DFT results

* rock-salt zirconium carbide [Fm-3m]: MACE-MPA-0 (machine-learned potential) formation energy per atom -0.9 eV atom⁻¹ [measured: formation enthalpy -48.5 kcal/mol (298 K)]
* In2Al3As4P [Imm2]: r2SCAN (remark: doubtful: it includes the strain energy of another functional's geometry) formation energy per atom -0.5 eV atom⁻¹
* barium tellurate [I41/a]: PBE formation energy per atom -1.7 eV atom⁻¹
* indium phosphide: PET-OMat-S (machine-learned potential) formation energy per atom -0.2 eV atom⁻¹ [measured: formation enthalpy -88.7 kJ/mol (298 K)]